| Crystal | Symmetry | System | Functional | Result | experiment |
|---|---|---|---|---|---|
| In2GaAs3 | I-4m2 | +2.4% biaxial strain in the (001) plane | PBEsol | unit-cell parameter a 4.305 Å; c-axis length 17.41 Å; ρ 5.394 g/cm^3; nearest-neighbor distance averaged over all atoms 2.576 Å; shortest Ga nearest-neighbour distance 2.518 Å; longest Ga bond length in the first coordination shell 2.518 Å | - |
| antifluorite Rb₂S | Fm3̄m | under an applied pressure of 2 GPa | PBEsol | unit-cell parameter a 7.447 Å; ρ 3.265 g/cm^3; nearest-neighbor distance averaged over all atoms 3.225 Å; shortest S nearest-neighbour distance 3.225 Å; longest S bond length in the first coordination shell 3.225 Å; relative volume variation -8.787 % | Rb2S (C1, Fm-3m) at ambient pressure: density 2.912 g/cm³; Rb2S (antifluorite, Fm-3m) at ambient pressure: a = 7.65 Å |
| KCdI₃ | Pm3̄m | under an applied pressure of 2 GPa | r2SCAN | unit-cell parameter a 5.794 Å; ρ 4.544 g/cm^3; nearest-neighbor distance averaged over all atoms 3.137 Å; shortest Cd nearest-neighbour distance 2.897 Å; longest Cd bond length in the first coordination shell 2.897 Å; relative volume variation -7.277 % | - |
| SnGe₉ | Imm2 | under an applied pressure of 6 GPa | PBEsol | unit-cell parameter a 3.977 Å; unit-cell parameter b 19.89 Å; c-axis length 5.619 Å; ρ 5.769 g/cm^3; nearest-neighbor distance averaged over all atoms 2.415 Å; shortest Sn nearest-neighbour distance 2.535 Å | - |
| TiTaNbCo₉ | Amm2 | - | PBE | unit-cell parameter a 3.620 Å; unit-cell parameter b 5.122 Å; c-axis length 15.37 Å; ρ 9.933 g/cm^3; nearest-neighbor distance averaged over all atoms 2.540 Å; shortest Co nearest-neighbour distance 2.519 Å | - |
| InAlSb₂ | P4̄m2 | +2.4% uniaxial deformation along [001] | PBEsol | unit-cell parameter a 4.437 Å; c-axis length 6.453 Å; ρ 5.036 g/cm^3; nearest-neighbor distance averaged over all atoms 2.715 Å; shortest Al nearest-neighbour distance 2.685 Å; longest Al bond length in the first coordination shell 2.685 Å | - |
| Ag₂MnSnS₄ | I4̄2m | +1% isotropic strain within the (001) plane | PBEsol | unit-cell parameter a 5.618 Å; c-axis length 11.48 Å; ρ 4.743 g/cm^3; nearest-neighbor distance averaged over all atoms 2.414 Å; shortest Ag nearest-neighbour distance 2.494 Å; longest Ag bond length in the first coordination shell 2.494 Å | unstrained Ag2MnSnS4 (agmantinite, orthorhombic, Pmn21): density 4.574 g/cm³ (calculated from X-ray cell) |
| Pb4SeTe3 | R-3m | - | LDA | unit-cell parameter a 4.458 Å; c-axis length 43.63 Å; ρ 8.562 g/cm^3; nearest-neighbor distance averaged over all atoms 3.134 Å | - |